First-principles data

According to r2SCAN+rVV10, orthorhombic AgHg2GaTe4 [Pmn21] has a BTE-calculated LTC along the a axis at 300 K using r2SCAN of 0.51 W/m·K, a component of the lattice thermal conductivity tensor along b at 300 K (DFT-r2SCAN, BTE) of 0.37 W/m·K, a c-axis κ_lat at 300 K from first-principles Boltzmann transport (r²SCAN) of 0.50 W/m·K, a MFP below which phonons contribute 50% of κ_lat at 300 K (r²SCAN, BTE) of 11.9 nm, an isotopically pure average lattice thermal conductivity at 300 K (r2SCAN, BTE) of 0.46 W/m·K and a Γ_4ph/Γ_total of heat-carrying phonons at 300 K (r2SCAN, BTE) of 34.0 %.
At the r2SCAN+rVV10 level, rhombohedral Cd4ZnTe5 [R3m] shows a BTE-calculated LTC along the a axis at 300 K using r2SCAN of 3.72 W/m·K, a component of the lattice thermal conductivity tensor along b at 300 K (DFT-r2SCAN, BTE) of 3.72 W/m·K, a c-axis κ_lat at 300 K from first-principles Boltzmann transport (r²SCAN) of 3.54 W/m·K, a MFP below which phonons contribute 50% of κ_lat at 300 K (r²SCAN, BTE) of 102.9 nm, an isotopically pure average lattice thermal conductivity at 300 K (r2SCAN, BTE) of 3.71 W/m·K and a Γ_4ph/Γ_total of heat-carrying phonons at 300 K (r2SCAN, BTE) of 28.5 %.
At the r2SCAN+rVV10 level, PdBr2 [R-3] shows a BTE-calculated LTC along the a axis at 300 K using r2SCAN of 0.81 W/m·K, a component of the lattice thermal conductivity tensor along b at 300 K (DFT-r2SCAN, BTE) of 0.81 W/m·K, a c-axis κ_lat at 300 K from first-principles Boltzmann transport (r²SCAN) of 0.73 W/m·K, a MFP below which phonons contribute 50% of κ_lat at 300 K (r²SCAN, BTE) of 34.8 nm, an isotopically pure average lattice thermal conductivity at 300 K (r2SCAN, BTE) of 0.79 W/m·K and a Γ_4ph/Γ_total of heat-carrying phonons at 300 K (r2SCAN, BTE) of 13.0 %.
According to r2SCAN+rVV10, orthorhombic BaSrMgP2 [Cmc21] has a BTE-calculated LTC along the a axis at 300 K using r2SCAN of 3.92 W/m·K, a component of the lattice thermal conductivity tensor along b at 300 K (DFT-r2SCAN, BTE) of 1.67 W/m·K, a c-axis κ_lat at 300 K from first-principles Boltzmann transport (r²SCAN) of 2.91 W/m·K, a MFP below which phonons contribute 50% of κ_lat at 300 K (r²SCAN, BTE) of 34.7 nm, an isotopically pure average lattice thermal conductivity at 300 K (r2SCAN, BTE) of 2.86 W/m·K and a Γ_4ph/Γ_total of heat-carrying phonons at 300 K (r2SCAN, BTE) of 4.7 %.
At the r2SCAN+rVV10 level, orthorhombic NiGeS [Pmn21] (remark: without scattering by electrons; metallic, and in good metals electrons carry most of the heat; the lattice part leaves out scattering by electrons, so may be too high) shows a BTE-calculated LTC along the a axis at 300 K using r2SCAN of 22.20 W/m·K, a component of the lattice thermal conductivity tensor along b at 300 K (DFT-r2SCAN, BTE) of 21.43 W/m·K, a c-axis κ_lat at 300 K from first-principles Boltzmann transport (r²SCAN) of 23.94 W/m·K, an isotopically pure average lattice thermal conductivity at 300 K (r2SCAN, BTE) of 24.37 W/m·K and a maximum directional lattice thermal conductivity at 300 K from the Boltzmann transport equation with r2SCAN of 23.94 W/m·K.
According to r2SCAN+rVV10, rhombohedral Ge4Te3Se [R-3m] has a BTE-calculated LTC along the a axis at 300 K using r2SCAN of 4.58 W/m·K, a component of the lattice thermal conductivity tensor along b at 300 K (DFT-r2SCAN, BTE) of 4.58 W/m·K, a c-axis κ_lat at 300 K from first-principles Boltzmann transport (r²SCAN) of 0.67 W/m·K, a MFP below which phonons contribute 50% of κ_lat at 300 K (r²SCAN, BTE) of 40.7 nm, an isotopically pure average lattice thermal conductivity at 300 K (r2SCAN, BTE) of 3.32 W/m·K and a Γ_4ph/Γ_total of heat-carrying phonons at 300 K (r2SCAN, BTE) of 7.0 %.
At the DFT (r2SCAN) level, CaIn2O4 [Fd-3m] shows a BTE-calculated LTC along the a axis at 300 K using r2SCAN of 14.71 W/m·K, a component of the lattice thermal conductivity tensor along b at 300 K (DFT-r2SCAN, BTE) of 14.71 W/m·K, a c-axis κ_lat at 300 K from first-principles Boltzmann transport (r²SCAN) of 14.71 W/m·K, a MFP below which phonons contribute 50% of κ_lat at 300 K (r²SCAN, BTE) of 145.3 nm, an isotopically pure average lattice thermal conductivity at 300 K (r2SCAN, BTE) of 14.77 W/m·K and a four-phonon contribution to the total scattering rate of heat-carrying phonons at 300 K (r2SCAN) of 3 %.
At the DFT (r2SCAN) level, monoclinic YTa3N6 [P21/m] shows a BTE-calculated LTC along the a axis at 300 K using r2SCAN of 1.77 W/m·K, a component of the lattice thermal conductivity tensor along b at 300 K (DFT-r2SCAN, BTE) of 4.87 W/m·K, a c-axis κ_lat at 300 K from first-principles Boltzmann transport (r²SCAN) of 1.54 W/m·K, a MFP below which phonons contribute 50% of κ_lat at 300 K (r²SCAN, BTE) of 3.1 nm, an isotopically pure average lattice thermal conductivity at 300 K (r2SCAN, BTE) of 2.73 W/m·K and a Γ_4ph/Γ_total of heat-carrying phonons at 300 K (r2SCAN, BTE) of 14.2 %.
At the r2SCAN+rVV10 level, orthorhombic HgZn3Se4 [Pmn21] shows a BTE-calculated LTC along the a axis at 300 K using r2SCAN of 2.83 W/m·K, a component of the lattice thermal conductivity tensor along b at 300 K (DFT-r2SCAN, BTE) of 2.27 W/m·K, a c-axis κ_lat at 300 K from first-principles Boltzmann transport (r²SCAN) of 2.83 W/m·K, a MFP below which phonons contribute 50% of κ_lat at 300 K (r²SCAN, BTE) of 59.4 nm, an isotopically pure average lattice thermal conductivity at 300 K (r2SCAN, BTE) of 2.68 W/m·K and a 4-phonon to total scattering rate ratio τ_4ph⁻¹/τ_tot⁻¹ for heat-carrying modes at 300 K (r2SCAN with dispersion correction) of 19 %.
When BaSnO3 (Pm-3m) is measured, the thermal conductivity is 9.7 W/(m K) (ceramic, 298 K, 95% dense, laser flash) and the thermal conductivity is 9.7 W/(m K) (cubic, ceramic, 298 K, about 95% dense, laser flash). According to DFT (r2SCAN), cubic perovskite barium metastannate has a BTE-calculated LTC along the a axis at 300 K using r2SCAN of 8.42 W/m·K, a component of the lattice thermal conductivity tensor along b at 300 K (DFT-r2SCAN, BTE) of 8.42 W/m·K, a c-axis κ_lat at 300 K from first-principles Boltzmann transport (r²SCAN) of 8.42 W/m·K, a MFP below which phonons contribute 50% of κ_lat at 300 K (r²SCAN, BTE) of 15.6 nm, an isotopically pure average lattice thermal conductivity at 300 K (r2SCAN, BTE) of 8.51 W/m·K and a Γ_4ph/Γ_total of heat-carrying phonons at 300 K (r2SCAN, BTE) of 12.0 %.
At the DFT (r2SCAN) level, chalcopyrite BeSiAs2 [I-42d] shows a BTE-calculated LTC along the a axis at 300 K using r2SCAN of 123.53 W/m·K, a component of the lattice thermal conductivity tensor along b at 300 K (DFT-r2SCAN, BTE) of 123.53 W/m·K, a c-axis κ_lat at 300 K from first-principles Boltzmann transport (r²SCAN) of 124.89 W/m·K, a MFP below which phonons contribute 50% of κ_lat at 300 K (r²SCAN, BTE) of 383.8 nm, an isotopically pure average lattice thermal conductivity at 300 K (r2SCAN, BTE) of 125.18 W/m·K and a Γ_4ph/Γ_total of heat-carrying phonons at 300 K (r2SCAN, BTE) of 13.8 %.
According to r2SCAN+rVV10, cubic Cd8Te7Se [F-43m] has a BTE-calculated LTC along the a axis at 300 K using r2SCAN of 3.76 W/m·K, a component of the lattice thermal conductivity tensor along b at 300 K (DFT-r2SCAN, BTE) of 3.76 W/m·K, a c-axis κ_lat at 300 K from first-principles Boltzmann transport (r²SCAN) of 3.76 W/m·K, a MFP below which phonons contribute 50% of κ_lat at 300 K (r²SCAN, BTE) of 112.2 nm, an isotopically pure average lattice thermal conductivity at 300 K (r2SCAN, BTE) of 3.81 W/m·K and a Γ_4ph/Γ_total of heat-carrying phonons at 300 K (r2SCAN, BTE) of 30.8 %.
At the DFT (r2SCAN) level, tetragonal CuAu2TaTe4 [P-42c] shows a BTE-calculated LTC along the a axis at 300 K using r2SCAN of 1.97 W/m·K, a component of the lattice thermal conductivity tensor along b at 300 K (DFT-r2SCAN, BTE) of 1.97 W/m·K, a c-axis κ_lat at 300 K from first-principles Boltzmann transport (r²SCAN) of 1.86 W/m·K, a MFP below which phonons contribute 50% of κ_lat at 300 K (r²SCAN, BTE) of 129.6 nm, an isotopically pure average lattice thermal conductivity at 300 K (r2SCAN, BTE) of 1.94 W/m·K and a Γ_4ph/Γ_total of heat-carrying phonons at 300 K (r2SCAN, BTE) of 12.7 %.
According to DFT (r2SCAN), monoclinic AgCu2Sc3Se6 [P2/m] has a BTE-calculated LTC along the a axis at 300 K using r2SCAN of 0.91 W/m·K, a component of the lattice thermal conductivity tensor along b at 300 K (DFT-r2SCAN, BTE) of 1.11 W/m·K, a c-axis κ_lat at 300 K from first-principles Boltzmann transport (r²SCAN) of 0.47 W/m·K, a MFP below which phonons contribute 50% of κ_lat at 300 K (r²SCAN, BTE) of 4.0 nm, an isotopically pure average lattice thermal conductivity at 300 K (r2SCAN, BTE) of 0.84 W/m·K and a Γ_4ph/Γ_total of heat-carrying phonons at 300 K (r2SCAN, BTE) of 20.0 %.
At the r2SCAN+rVV10 level, monoclinic GeSbSe [C2/m] shows a BTE-calculated LTC along the a axis at 300 K using r2SCAN of 1.23 W/m·K, a component of the lattice thermal conductivity tensor along b at 300 K (DFT-r2SCAN, BTE) of 5.80 W/m·K, a c-axis κ_lat at 300 K from first-principles Boltzmann transport (r²SCAN) of 2.49 W/m·K, a MFP below which phonons contribute 50% of κ_lat at 300 K (r²SCAN, BTE) of 25.3 nm, an isotopically pure average lattice thermal conductivity at 300 K (r2SCAN, BTE) of 3.24 W/m·K and a Γ_4ph/Γ_total of heat-carrying phonons at 300 K (r2SCAN, BTE) of 19.3 %.
At the r2SCAN+rVV10 level, orthorhombic SrSe3 [Pca21] shows a BTE-calculated LTC along the a axis at 300 K using r2SCAN of 0.58 W/m·K, a component of the lattice thermal conductivity tensor along b at 300 K (DFT-r2SCAN, BTE) of 0.62 W/m·K, a c-axis κ_lat at 300 K from first-principles Boltzmann transport (r²SCAN) of 0.57 W/m·K, a MFP below which phonons contribute 50% of κ_lat at 300 K (r²SCAN, BTE) of 15.6 nm, an isotopically pure average lattice thermal conductivity at 300 K (r2SCAN, BTE) of 0.59 W/m·K and a Γ_4ph/Γ_total of heat-carrying phonons at 300 K (r2SCAN, BTE) of 7.5 %.
As measured, ScN (Fm-3m) has a thermal conductivity of 27.9 W/(m K) (cubic). According to DFT (r2SCAN), rock-salt ScN [Fm-3m] has a BTE-calculated LTC along the a axis at 300 K using r2SCAN of 39.38 W/m·K, a component of the lattice thermal conductivity tensor along b at 300 K (DFT-r2SCAN, BTE) of 39.38 W/m·K, a c-axis κ_lat at 300 K from first-principles Boltzmann transport (r²SCAN) of 39.38 W/m·K, a MFP below which phonons contribute 50% of κ_lat at 300 K (r²SCAN, BTE) of 46.1 nm, an isotopically pure average lattice thermal conductivity at 300 K (r2SCAN, BTE) of 39.40 W/m·K and a Γ_4ph/Γ_total of heat-carrying phonons at 300 K (r2SCAN, BTE) of 5.0 %.
At the r2SCAN+rVV10 level, wurtzite magnesium telluride shows a BTE-calculated LTC along the a axis at 300 K using r2SCAN of 12.61 W/m·K, a component of the lattice thermal conductivity tensor along b at 300 K (DFT-r2SCAN, BTE) of 12.61 W/m·K, a c-axis κ_lat at 300 K from first-principles Boltzmann transport (r²SCAN) of 15.24 W/m·K, a MFP below which phonons contribute 50% of κ_lat at 300 K (r²SCAN, BTE) of 107.3 nm, an isotopically pure average lattice thermal conductivity at 300 K (r2SCAN, BTE) of 14.07 W/m·K and a Γ_4ph/Γ_total of heat-carrying phonons at 300 K (r2SCAN, BTE) of 21.0 %.
At the DFT (r2SCAN) level, GeSi [R-3m] shows a BTE-calculated LTC along the a axis at 300 K using r2SCAN of 91.45 W/m·K, a component of the lattice thermal conductivity tensor along b at 300 K (DFT-r2SCAN, BTE) of 91.45 W/m·K, a c-axis κ_lat at 300 K from first-principles Boltzmann transport (r²SCAN) of 81.32 W/m·K, a MFP below which phonons contribute 50% of κ_lat at 300 K (r²SCAN, BTE) of 1080.0 nm, an isotopically pure average lattice thermal conductivity at 300 K (r2SCAN, BTE) of 103.48 W/m·K and a Γ_4ph/Γ_total of heat-carrying phonons at 300 K (r2SCAN, BTE) of 6.8 %.
Measurements on CuSbTe2 (phase not stated) find a thermal conductivity of 1.34 W/(m K). According to r2SCAN+rVV10, trigonal copper antimony ditelluride [P3m1] has a BTE-calculated LTC along the a axis at 300 K using r2SCAN of 1.54 W/m·K, a component of the lattice thermal conductivity tensor along b at 300 K (DFT-r2SCAN, BTE) of 1.54 W/m·K, a c-axis κ_lat at 300 K from first-principles Boltzmann transport (r²SCAN) of 1.03 W/m·K, a MFP below which phonons contribute 50% of κ_lat at 300 K (r²SCAN, BTE) of 17.8 nm, an isotopically pure average lattice thermal conductivity at 300 K (r2SCAN, BTE) of 1.37 W/m·K and a Γ_4ph/Γ_total of heat-carrying phonons at 300 K (r2SCAN, BTE) of 11.6 %.
Measurements on MgSiN2 (Pna21) find a thermal conductivity of 21.9 W/(m K) (ceramic). At the r2SCAN+rVV10 level, tetragonal magnesium silicon nitride [P41212] shows a BTE-calculated LTC along the a axis at 300 K using r2SCAN of 32.01 W/m·K, a component of the lattice thermal conductivity tensor along b at 300 K (DFT-r2SCAN, BTE) of 32.01 W/m·K, a c-axis κ_lat at 300 K from first-principles Boltzmann transport (r²SCAN) of 44.19 W/m·K, a MFP below which phonons contribute 50% of κ_lat at 300 K (r²SCAN, BTE) of 188.8 nm, an isotopically pure average lattice thermal conductivity at 300 K (r2SCAN, BTE) of 37.32 W/m·K and a Γ_4ph/Γ_total of heat-carrying phonons at 300 K (r2SCAN, BTE) of 2.2 %.
At the r2SCAN+rVV10 level, rhombohedral HfAs2S2 [R-3m] (remark: without scattering by electrons) shows a BTE-calculated LTC along the a axis at 300 K using r2SCAN of 25.02 W/m·K, a component of the lattice thermal conductivity tensor along b at 300 K (DFT-r2SCAN, BTE) of 25.02 W/m·K, a c-axis κ_lat at 300 K from first-principles Boltzmann transport (r²SCAN) of 0.62 W/m·K, an isotopically pure average lattice thermal conductivity at 300 K (r2SCAN, BTE) of 16.94 W/m·K and a vdW-corrected r2SCAN phonon thermal conductivity κph in the direction of best heat conduction at 300 K of 25.0 W/m·K.
At the DFT (r2SCAN) level, monoclinic Cs2Cd2InAlTe6 [C2] shows a BTE-calculated LTC along the a axis at 300 K using r2SCAN of 0.32 W/m·K, a component of the lattice thermal conductivity tensor along b at 300 K (DFT-r2SCAN, BTE) of 0.33 W/m·K, a c-axis κ_lat at 300 K from first-principles Boltzmann transport (r²SCAN) of 0.15 W/m·K, a MFP below which phonons contribute 50% of κ_lat at 300 K (r²SCAN, BTE) of 2.0 nm, an isotopically pure average lattice thermal conductivity at 300 K (r2SCAN, BTE) of 0.26 W/m·K and a Γ_4ph/Γ_total of heat-carrying phonons at 300 K (r2SCAN, BTE) of 25.7 %.
According to r2SCAN+rVV10, orthorhombic SrBeI4 [Pnna] has a BTE-calculated LTC along the a axis at 300 K using r2SCAN of 0.77 W/m·K, a component of the lattice thermal conductivity tensor along b at 300 K (DFT-r2SCAN, BTE) of 0.66 W/m·K, a c-axis κ_lat at 300 K from first-principles Boltzmann transport (r²SCAN) of 0.46 W/m·K, a MFP below which phonons contribute 50% of κ_lat at 300 K (r²SCAN, BTE) of 15.4 nm, an isotopically pure average lattice thermal conductivity at 300 K (r2SCAN, BTE) of 0.63 W/m·K and a Γ_4ph/Γ_total of heat-carrying phonons at 300 K (r2SCAN, BTE) of 9.0 %.